DFT results

TiCo2Al2 (space group R3m, No. 160) by MS0 -> density of electronic states g(E) within roughly 0.4 eV on either side of the Fermi level 0.695 states/eV per atom, spin polarization near the Fermi level -21.54 %, maximum spin magnetic moment on a single atom 1.472 μB
V3B4 (space group Immm), (010) surface, 6.0 Å film by DFT-PBEsol -> density of electronic states g(E) within roughly 0.2 eV on either side of the Fermi level 0.720 states/eV per atom, spin polarization near the Fermi level -5.71 %, maximum spin magnetic moment on a single atom 0.621 μB
TaCu (space group P4/nmm, No. 129), (100) surface plane, slab thickness = 11.1 Å by DFT-r2SCAN -> density of electronic states g(E) within roughly 0.2 eV on either side of the Fermi level 0.713 states/eV per atom
Mg8Pd2Sn3 (space group Cmmm, No. 65), (100) surface plane, slab thickness = 8.7 Å by PET-OMat-S (machine-learned potential) -> surface energy per unit area 0.5 J/m^2
Pd2F5 (space group P-1), O substituting for F (site 2 of 3), 1 in 20 by AM05 -> density of electronic states g(E) within roughly 0.4 eV on either side of the Fermi level 0.553 states/eV per atom
CrPO4F (space group C2/c, No. 15), substitutional N impurity at the O site (N_{O}) (site 1 of 2), 1 out of 16 by GW (G0W0@r2SCAN) -> computed E_LUMO − E_HOMO 1.073 eV
GaAl6PAs6 (space group R3m, No. 160), neutral antisite P on the Al sublattice (P_{Al}) (site 5 of 6), simulation box of 42 atoms by DFT (LDA) -> computed widest DOS gap near the Fermi level E_F 0.432 eV, computed E_LUMO − E_HOMO 0.197 eV
LaPSe (space group Pnma, No. 62) by PET-OMAD-S (machine-learned potential) -> V/N 24 Å³/atom